crystal & space group & case & theory & remark & result \\
\hline
CH2NH* → CH2N* + H* step on a η2-CuAl(001) slab with Al/Cu termination, Miller indices referred to axes b < c < a & - & - & RPBE//rev-vdW-DF2 & - & activation energy (E_a) relative to the adsorbed reactant state 1.74 eV; transition-state energy relative to the gas-phase reactant 0.24 eV \\
cyclic surface species cyclo[C(CCH2)CHCHCHCH] on the mixed cobalt/silicon-terminated CoSi2(110) face & - & - & r2SCAN+rVV10//rev-vdW-DF2 & the same calculation in rev-vdW-DF2 missed its lab check on binding energies & adsorption Gibbs free energy ΔG_ads(T, p) at T = 200 °C and p = 10 Pa, harmonic approximation -1.85 eV; adsorption Gibbs free energy ΔG_ads(T, p) at T = 300 °C and p = 10 Pa, harmonic approximation -1.52 eV; adsorption Gibbs free energy ΔG_ads(T, p) at T = 400 °C and p = 10 Pa, harmonic approximation -1.20 eV \\
bare Mo(110) & - & band of the bend of CH bonded to two C and three Mo (mixed with the bend of CH bonded to two C, Mo and Pt; the 3rd highest in wavenumber of 4 such; 2 modes per cell) at the reacting site after the step Pt(MeCp)Me3 → Pt(MeCp)Me2* + Me*, 1.1 nm² cell & GGA-PBEsol & not checked against measurements; other bonds also changed, which the equation doesn't show; the product may have lower forms & infrared band strength per cell for out-of-plane polarisation 0.6 km/mol \\
m-zirconium(IV) oxide & - & N substitutional on O adjacent to a N substitutional on O (NO–NO), net charge +3, electron spin 1/2, host O sites with 3 bonds to Zr averaging 2.09 Å and 3 averaging 2.09 Å, symmetry close to C1 & r2SCAN on HSE06 geometries & - & sum of N atomic spin populations 0.76 electrons; sum of O atomic spin populations 0.12 electrons; sum of Zr atomic spin populations 0.12 electrons \\
Ta(110) with a terrace Br coverage of 0.8 nm⁻² & - & etch step *TaBr4 + *Br → TaBr5(g) (the Ta is an adatom, and takes Br from the terrace), 1.23 nm^2 surface supercell & r2SCAN+rVV10 & not checked against measurements; its electronic state is in doubt & ΔE_r to the lowest-energy adsorbed product found 0.74 eV; product desorption energy from the most stable adsorption geometry found 6.75 eV \\
C on Si's site near the interface of nitrided SiO2 on the polar faces of 4H-SiC & - & 3.9 Å into the 4H-SiC from interface 2, the C face, (000-1), of 4H-SiC against nitrided SiO2, at a site bonded to 4 C & HSE & one site in one model; shallow levels aren't counted & energetically favoured defect charge q throughout the energy gap of 4H-SiC 0.00 e \\
hexagonal lanthanum sesquioxide & P-3m1 & Y substitutional on La adjacent to a vacant O site (YLa–VO), charge +1, spin 1/2, on the O site with 6 La at a mean 2.73 Å, about Cs symmetry, nucleus: La with 6 O at 2.31 to 2.76 Å, 3.89 Å from the atom with the most spin, mean of 2 alike & PBEsol on HSE06 geometries & the isotropic part lacks core polarization & isotropic hyperfine constant a_iso of ¹³⁹La 135 MHz; anisotropic ¹³⁹La hyperfine coupling constant b (A∥ = a + 2b) 18.8 MHz \\
clean Al(111) & - & ordered monolayer of the thiol C2H6S (R-SH → RS* + ½ H2, R = ethyl) & optB88-vdW on rev-vdW-DF2 geometries & not checked against measurements; a thicker slab binds a little more weakly; a small difference, which magnifies errors & ΔE_rxn per additional molecule for a coverage change from 3.63 to 4.15 nm⁻² (exothermic if negative) -1.2 eV; ΔE_rxn per additional molecule for a coverage change from 4.15 to 4.84 nm⁻² (exothermic if negative) -1.4 eV \\